Co (0001), bare, reaction Ru(acac)3 → C15H20O6Ru* + H* (by C-H scission; Ru(acac)3 = tris(acetylacetonato)ruthenium), 1.47 nm² supercell, gas pressure 10 Pa by transition-state theory on r²SCAN+rVV10 (remark: this method missed its lab check on sticking probabilities; a higher saddle may lie on the way; with estimated vibrations) -> log10 of the reverse rate constant in s⁻¹ (250 °C) 6.2, log10 of the reaction probability per collision (250 °C) 0.0
amorphous Si3N4 with 4.3 NH2 and 4.3 NH per nm², carrying the product of Ru(PhEt)(Et-chd) → Ru(PhEt)* + Et-chd, reaction Ru(PhEt)* + H2 → Ru(PhEt)(H2) (which leaves the surface, with the co-reactant's H-H bond parted), 1.16 nm² supercell, gas pressure 10 Pa by transition-state theory on r²SCAN+rVV10 (remark: not checked against measurements; a higher saddle may lie on the way; a lower path may exist; a spin crossing wasn't calculated; an upper limit; its edge-sharing tetrahedra may be unusually reactive; its electronic state is in doubt; one patch of a glass that a learned potential made; the precursor's own reaction is doubtful; the reference surface relaxed to a lower form; the slab has a lower form; the surface rearranged as it relaxed) -> log10 of the reverse rate constant in s⁻¹ (250 °C) 6.3, log10 of the reaction probability per collision (250 °C) -5.8
amorphous HfO2 with a surface F density of 6.7 nm⁻², reaction F* + HfCl4 → Cl* + HfFCl3, 1.19 nm² supercell, gas pressure 10 Pa by transition-state theory on HSE06-D3(BJ)//r²SCAN+rVV10 (remark: r2SCAN+rVV10 missed its lab check on sticking probabilities; one patch of a glass that a learned potential made; the saddle may be that of another motion; the slab has a lower form) -> log10 of the reverse rate constant in s⁻¹ (250 °C) 6.7
W (110), bare, reaction Hf(MeCp)2Me(OMe) → Hf(MeCp)2(OMe)* + Me* (Hf(MeCp)2Me(OMe) = methoxo(methyl)bis(methylcyclopentadienyl)hafnium) at a full inhibitor layer of aniline (bound by aniline → C6H6N* + ½ H2; 2.7 per nm²), less one molecule per cell,, 1.48 nm² supercell, gas pressure 10 Pa by transition-state theory on optB88-vdW//r²SCAN+rVV10 (remark: not checked against measurements; a lower path may exist; a product has no bond to the surface, and might desorb; an unconfirmed saddle; with estimated vibrations) -> log10 of the reverse rate constant in s⁻¹ (250 °C) 6.5
OH-terminated wz-CoO(0001), 5.7 bridge-bonded OH per nm², a model for cobalt's native oxide, reaction C3H9OSi* + H2 → C3H10OSi + H* at a full inhibitor layer of (dimethylamino)trimethylsilane (bound by SiMe3(NMe2) + H* → SiC3H9* + C2H7N; 2.8 per nm²), 1.40 nm² supercell, gas pressure 10 Pa by transition-state theory on rev-vdW-DF2//r²SCAN+rVV10 (remark: r2SCAN+rVV10 missed its lab check on layers' densities and losses; this method nearly closes the oxide's gap) -> log10 of the reverse rate constant in s⁻¹ (250 °C) 11.8, Arrhenius activation energy of desorption of the gaseous product (250 °C) 0.78 eV, log10 of the rate constant of desorption of the gaseous product in s⁻¹ (250 °C) 10.6, log10 of the reaction probability per collision (250 °C) -9.0
Mo (110), bare, reaction C7H15F3NSi* → CH2* + C6H13F3NSi* at a full inhibitor layer of (dimethylamino)dimethyl(3,3,3-trifluoropropyl)silane (bound by SiMe2(C2H4CF3)(NMe2) → SiC7H15NF3* + ½ H2; 2.0 per nm²), 1.54 nm² of surface per supercell by transition-state theory on r²SCAN+rVV10 (remark: this method missed its lab check on layers' densities and losses; the products may lie far above their lowest places; the reference surface relaxed to a lower form; with estimated vibrations) -> log10 of the reverse rate constant in s⁻¹ (250 °C) 6.5
TiN(111), with a full layer of F in the places of the next N, reaction F* + Hf(NMe2)4 → NMe2* + HfF(NMe2)3 (Hf(NMe2)4 = tetrakis(dimethylamido)hafnium), 0.93 nm² cell, gas at 10 Pa by transition-state theory on optB88-vdW//r²SCAN+rVV10 (remark: r2SCAN+rVV10 missed its lab check on sticking probabilities; crowded by its periodic images; the product isn't quite the equation's; the saddle may be that of another motion) -> log10 of the reverse rate constant in s⁻¹ (250 °C) 10.7
Ir (111), bare, reaction Ru(tmm)(CO)3 → C7H5O3Ru* + H* (by C-H scission; Ru(tmm)(CO)3 = tricarbonyl(trimethylenemethane)ruthenium) at a full inhibitor layer of (dimethylamino)trimethylsilane (bound by SiMe3(NMe2) → SiC5H14N* + ½ H2; 1.9 per nm²), less one molecule per cell,, 1.59 nm² supercell, gas pressure 10 Pa by transition-state theory on optB88-vdW//r²SCAN+rVV10 (remark: not checked against measurements; other bonds change too; with estimated vibrations) -> log10 of the reverse rate constant in s⁻¹ (250 °C) 10.1, log10 of the reaction probability per collision (250 °C) 0.0
Ta (110), bare, reaction RuO4 → Ru* + O* + O* + O* + O* (in which further bonds part too), 1.23 nm² supercell, gas pressure 10 Pa by transition-state theory on optB88-vdW//r²SCAN+rVV10 (remark: r2SCAN+rVV10 missed its lab check on sticking probabilities; a higher saddle may lie on the way; a lower, reacted state exists; a structure isn't fully relaxed; other bonds change too) -> log10 of the reverse rate constant in s⁻¹ (250 °C) -11.9, log10 of the reaction probability per collision (250 °C) 0.0
bare C54-phase TiSi2(001), reaction C4H7O* → C3H7* + CO* at a full inhibitor layer of butanal (bound by butanal → C4H7O* + H*; 3.8 per nm²), 1.57 nm² of surface per supercell by transition-state theory on rev-vdW-DF2//r²SCAN+rVV10 (remark: r2SCAN+rVV10 missed its lab check on layers' densities and losses; the products may lie far above their lowest places; the slab has a lower form; with estimated vibrations) -> log10 of the reverse rate constant in s⁻¹ (250 °C) 10.8
Si0.5Ge0.5(100) surface in which each Si–Ge dimer has OH on Si and H on Ge, with the OH alternating between the two sides of the row, reaction MoF6 → MoF6* (in which the surface's Si-Ge bond parts), 1.22 nm² supercell, gas pressure 10 Pa by transition-state theory on HSE06-D3(BJ)//r²SCAN+rVV10 (remark: r2SCAN+rVV10 missed its lab check on sticking probabilities; a spin crossing wasn't calculated; its electronic state is in doubt; one random arrangement of the alloy; other bonds change too; the path was followed in a higher electronic state; with estimated vibrations) -> log10 of the reverse rate constant in s⁻¹ (250 °C) -7.9
GaN(0001) with a mixed 3:1 OH:H2O termination, one group on every top Ga atom, reaction O-H* + MoO2Cl2 → O-MoO2Cl* + HCl, 1.05 nm² supercell, gas pressure 10 Pa by transition-state theory on optB88-vdW//r²SCAN+rVV10 (remark: r2SCAN+rVV10 missed its lab check on sticking probabilities; a lower path may exist; other bonds change too; the polar slab has an unscreened field; the slab has a lower form) -> log10 of the reverse rate constant in s⁻¹ (250 °C) 10.5, log10 of the reaction probability per collision (250 °C) -4.0
amorphous Ta2O5 surface of 4.7 OH/nm² carrying the O-MoO2Br* product of the MoO2Br2 step O-H* + MoO2Br2 → O-MoO2Br* + HBr, reaction MoO2Br* + H2 → MoHO2* + HBr, 1.27 nm² supercell, gas pressure 10 Pa by transition-state theory on r²SCAN+rVV10 (remark: not checked against measurements; one patch of a glass that a learned potential made; the precursor's own reaction is doubtful; the slab has a lower form) -> log10 of the reverse rate constant in s⁻¹ (250 °C) 10.0, Arrhenius activation energy of desorption of the gaseous product (250 °C) 0.29 eV, log10 of the prefactor of desorption of the gaseous product in s⁻¹ (250 °C) 14.8, log10 of the rate constant of desorption of the gaseous product in s⁻¹ (250 °C) 12.0, log10 of the reaction probability per collision (250 °C) -16.6
Cu (111), bare, reaction C4H11O3Si* + H2O → Si(nBu)(OH)3 + OH* at a full inhibitor layer of butyltrihydroxysilane (bound by Si(nBu)(OH)3 → SiC4H11O3* + ½ H2; 5.4 per nm²), 1.48 nm² supercell, gas pressure 10 Pa by transition-state theory on r²SCAN+rVV10 (remark: this method missed its lab check on layers' densities and losses; a higher saddle may lie on the way; a lower path may exist) -> log10 of the reverse rate constant in s⁻¹ (250 °C) 13.0, log10 of the reaction probability per collision (250 °C) -10.2
(2×2) oxygen-covered Ru(0001) surface (¼ ML in threefold hcp sites), reaction HfCp(NMe2)3 → C11H22HfN3* + H* (by C-H scission, on the surface's metal atoms; HfCp(NMe2)3 = (cyclopentadienyl)tris(dimethylamido)hafnium), 1.01 nm² supercell, gas pressure 10 Pa by transition-state theory on optB88-vdW//r²SCAN+rVV10 (remark: r2SCAN+rVV10 missed its lab check on sticking probabilities; crowded by its periodic images; with estimated vibrations) -> log10 of the reverse rate constant in s⁻¹ (250 °C) 10.7, log10 of the reaction probability per collision (250 °C) 0.0
bare TaN(100), cubic phase, distorted, reaction MoCl5 → MoCl4* + Cl* at a full inhibitor layer of pyridine (bound by pyridine → C5H4N* + ½ H2; 5.2 per nm²), less one molecule per cell,, 1.54 nm² supercell, gas pressure 10 Pa by transition-state theory on rev-vdW-DF2//r²SCAN+rVV10 (remark: not checked against measurements; each molecule is taken to wait as the bound ion; from a constrained structure, not a true saddle; the ideal slab's distortion is peculiar to this cell; the top may be a constrained point on the way into the layer; with estimated vibrations) -> log10 of the reverse rate constant in s⁻¹ (400 °C) 10.6
OH-terminated amorphous SiO2 (4.1 OH nm⁻²), reaction [C8H17O3P]H* + MoO2Cl2 → [C8H17O3P]MoO2Cl* + HCl at a full inhibitor layer of octylphosphonic acid (bound by OctPO3H2 + OH* → PC8H18O3* + H2O; 4.1 per nm²), 1.45 nm² supercell, gas pressure 10 Pa by transition-state theory on r²SCAN+rVV10 (remark: not checked against measurements; a chelated product may be lower; an unconfirmed saddle; one patch of a glass that a learned potential made; the slab has a lower form; with estimated vibrations) -> log10 of the reverse rate constant in s⁻¹ (400 °C) 11.6
Cu2O(100) with 5.6 bridging OH per nm² (a model of copper's native oxide), carrying the product of O-H* + Ru(dmpd)2 → O-Ru(dmpd)* + Hdmpd, reaction Ru(dmpd)* + H2 → RuH* + Hdmpd, 1.43 nm² supercell, gas pressure 10 Pa by transition-state theory on rev-vdW-DF2//r²SCAN+rVV10 (remark: not checked against measurements; a spin crossing wasn't calculated; the precursor's own reaction is doubtful; the reference surface relaxed to a lower form) -> log10 of the reverse rate constant in s⁻¹ (250 °C) 11.7
amorphous MoO3 slab with a surface OH density of 4.1 per nm², modeling the native oxide on molybdenum, reaction Ru(tmm)(CO)3 → Ru(tmm)(CO)2* + CO (Ru(tmm)(CO)3 = tricarbonyl(trimethylenemethane)ruthenium) at a full inhibitor layer of 3-hexyne (bound by hexyne + H* → C6H11*; 2.7 per nm²), 1.46 nm² supercell, gas pressure 10 Pa by transition-state theory on rev-vdW-DF2//r²SCAN+rVV10 (remark: not checked against measurements; an unconfirmed saddle; one patch of a glass that a learned potential made; with estimated vibrations) -> log10 of the reverse rate constant in s⁻¹ (250 °C) 9.8
Si(100)-(2×1), with one NH2 and one H on each dimer, and every NH2 on the same side of the row, reaction Si-H* + Ru(EtCp)2 → Si-Ru(EtCp)* + EtCpH (Ru(EtCp)2 = bis(ethylcyclopentadienyl)ruthenium) at a full inhibitor layer of butanethiol (bound by BuSH + NH2* → C4H9S* + NH3; 3.4 per nm²), less one molecule per cell,, 1.18 nm² cell, gas at 10 Pa by transition-state theory on optB88-vdW//r²SCAN+rVV10 (remark: not checked against measurements; a spectator ligand has slipped on or left its metal; an unconfirmed saddle; with estimated vibrations) -> log10 of the reverse rate constant in s⁻¹ (250 °C) 3.4, log10 of the reaction probability per collision (250 °C) -16.6
amorphous Al2O3 with a surface F density of 7.2 nm⁻², reaction HfCl4 → HfCl3* + Cl*, 1.11 nm² supercell, gas pressure 10 Pa by transition-state theory on optB88-vdW//r²SCAN+rVV10 (remark: r2SCAN+rVV10 missed its lab check on sticking probabilities; an unconfirmed saddle; one patch of a glass that a learned potential made; the slab has a lower form; with estimated vibrations) -> log10 of the reverse rate constant in s⁻¹ (250 °C) 8.9
Rh (111), bare, reaction Ru(EtCp)2 → C14H17Ru* + H* (by C-H scission; Ru(EtCp)2 = bis(ethylcyclopentadienyl)ruthenium) at a full inhibitor layer of (dimethylamino)trimethylsilane (bound by SiMe3(NMe2) → SiC5H14N* + ½ H2; 2.0 per nm²), less one molecule per cell,, 0.99 nm² supercell, gas pressure 10 Pa by transition-state theory on optB88-vdW//r²SCAN+rVV10 (remark: not checked against measurements; its electronic state is in doubt; r2SCAN+rVV10's magnetism here may be an artefact; with estimated vibrations) -> log10 of the reverse rate constant in s⁻¹ (250 °C) 6.1, log10 of the reaction probability per collision (250 °C) -1.0
W native oxide, modeled as a-WO3 with 4.1 OH/nm², reaction O-H* + HfCl4 → O-HfCl3* + HCl at a full inhibitor layer of trimethoxy(propyl)silane (bound by Si(nPr)(OMe)3 + H* → SiC5H13O2* + CH4O; 2.0 per nm²), less one molecule per cell,, 1.46 nm² supercell, gas pressure 10 Pa by transition-state theory on ωB97M-V//r²SCAN+rVV10 (remark: not checked against measurements; an unconfirmed saddle; one patch of a glass that a learned potential made; other bonds change too; with estimated vibrations) -> log10 of the reverse rate constant in s⁻¹ (250 °C) 7.6
AlN(0001), with NH2 on three in four of the top Al atoms and NH3 on the rest, carrying the product of N-H* + Ru(cymene)(chd) → N-Ru(cymene)(chd·H)*, reaction Ru(cymene)(chd·H)* + H2 → Ru(chd·H)(H2)* + cymene (with the co-reactant's H-H bond parted), 1.00 nm² supercell, gas pressure 10 Pa by transition-state theory on optB88-vdW//r²SCAN+rVV10 (remark: not checked against measurements; a lower path may exist; crowded by its periodic images; the ligand could probably leave far faster unaided; the polar slab has an unscreened field; the precursor's own reaction is doubtful; the reference surface relaxed to a lower form) -> log10 of the reverse rate constant in s⁻¹ (250 °C) 4.3, log10 of the reaction probability per collision (250 °C) -1.1